DFT results

silica (P6₃22, no. 182), F_O (site 2 of 2), 1 in 24 / SevenNet-l3i5 (machine-learned potential) / energy of substitution 1.9 eV
TaNbS₃Se (P3m1, no. 156) / r2SCAN+rVV10 (remark: doubtful) / DOS within ~0.4 eV of E_F 0.630 states/eV per atom
Zr₅C₂N₃ (C2/m, no. 12) / PBEsol / V/N 12 Å^3/atom
NiPb₃P₄ (I-42m, no. 121) / MACE-MPA-0 (machine-learned potential) / elastic tensor component C44 6.85 GPa
Al₂PSb(11-20) (R3m, no. 160), 10.3 Å film / PET-MAD-S 1.6+D3(BJ) (machine-learned potential) / surface energy 0.8 J/m²
InAlAsSb(11-20) (R3m, no. 160), 4.3 Å film / PBE+D3 / ionisation energy 5.0 eV
CsAlS2 (C2/c) / r2SCAN / harmonic mean of the directional hole effective masses 1.917 mₑ / G_H 8.68 GPa / VRH-averaged elastic modulus E 22.33 GPa / Poisson's ratio (Voigt–Reuss–Hill average) 0.287 / polycrystalline longitudinal sound velocity 3.124 km s⁻¹ / polycrystalline transverse sound velocity 1.708 km s⁻¹
wurtzite aluminum arsenide(10-10), 3.5 Å film / HSE06@PBE / ionisation energy 6.1 eV [expt.: AlAs (F-43m): ionisation energy = 6 eV]
InAlO₃(11-20) (R3c, no. 161), 10.4 Å film / PBE / ionisation energy 6.6 eV
MoWS₄ (C2/m, no. 12) / PBE+D3(BJ) / ΔE_f -1.0 eV/atom
Pb₂CGe (P-4m2, no. 115) / WC / DOS within ~0.4 eV of E_F 0.342 states/eV per atom
NiW, (110) slab, about 9 Å thick, with Pt for the outermost W / PBEsol / DOS within ~0.2 eV of E_F 1.002 states/eV per atom